Computed values

Fe4 O11 P2 (#2) was studied in TM (remark: not the ground state; doubtful: it includes the strain energy of another functional's geometry), where its enthalpy of formation equals -1.66 eV/atom.

Ge6 In1 Te8 (#148) was studied in MACE-MPA-0 (machine-learned potential) (remark: doubtful: it includes the strain energy of another functional's geometry), where its enthalpy of formation equals -0.07 eV/atom.

Ag2 Mg3 Rh1 (#123) was studied in DFT-PBEsol, where its enthalpy of formation equals -0.32 eV/atom.

Within r2SCAN+SOC, Rh6Zn5B (Immm) is found to have an enthalpy of formation of -0.36 eV/atom.

Mn1 Pt1 S4 (#10) was studied in SCAN+rVV10, where its enthalpy of formation equals -0.69 eV/atom.

Within r2SCAN+rVV10, VW3Co4Ge4 (Pm) is found to have an enthalpy of formation of -0.03 eV/atom.

A two-dimensional crystal of ordered NbPtSe₀.₅S₁.₅Te₂ was studied in DFT (r2SCAN), where its enthalpy of formation equals -0.53 eV/atom.

Within DFT-PBEsol, As1 Cd1 P1 Sn1 (#24) is found to have an enthalpy of formation of -0.07 eV/atom.

Cd2OTe (I-42d) was studied in DFT-PBEsol, where its enthalpy of formation equals -0.63 eV/atom.

Within hybrid DFT (HSE06), Ti1 V1 W1 (#129) (remark: doubtful: it includes the strain energy of another functional's geometry) is found to have an enthalpy of formation of 0.05 eV/atom.

Within DFT (r2SCAN), ordered Ga₀.₆Al₀.₄P₀.₄As₀.₆ (#5) is found to have an enthalpy of formation of -0.56 eV/atom.

ordered Sn₀.₅Ge₀.₅ (#194) was studied in AM05 (remark: doubtful: it includes the strain energy of another functional's geometry), where its enthalpy of formation equals 0.03 eV/atom.